## hcp Ir (P63/mmc), no spin
r²SCAN results
formation energy from the elements: 0.09 eV per atom

## AlMn3NbHf (P63mc), double counting: fixed, bands: r2scan, kelvin: 600
r2SCAN+DMFT at 600 K with a fixed double counting, paramagnetic results
DMFT gap in the paramagnetic phase: 0.0 eV
max. long-lived local moment mz (DMFT, PM phase): 0.86 Bohr magnetons
largest instantaneous local magnetic moment along one axis from DMFT: 2.22 Bohr magnetons

## β-InSe (P63/mmc)
DD-r2SCANH with spin-orbit coupling results
offset of the lowest direct gap above the band gap computed with DD-r²SCANH: 0.00 eV

## Li4Si3B4F28 (R3)
HSE06 results
calculated minimum direct energy gap: 9.60 eV

## NiSc2O4 (R-3m)
r2SCAN+U results
theoretical density: 4.77 g/cm³
formation energy with respect to competing phases: 156 meV atom⁻¹

## Cu2WO6 (P-1)
r²SCAN results
formation energy from the elements: -1.23 eV per atom

## RhPd3Se4 (P2/m), double counting: fixed, bands: pbesol, kelvin: 600
PBEsol+DMFT at 600 K with a fixed double counting, paramagnetic results
DMFT gap in the paramagnetic phase: 0.0 eV
m*/m_band (DMFT): 1.26
coefficient of the T-linear electronic heat capacity per formula unit in DMFT: 9.8 mJ/(mol K²)
max. long-lived local moment mz (DMFT, PM phase): 0.23 Bohr magnetons
largest instantaneous local magnetic moment along one axis from DMFT: 1.25 Bohr magnetons

## CrTa17C9 (P3m1)
r²SCAN results
formation energy from the elements: -0.64 eV per atom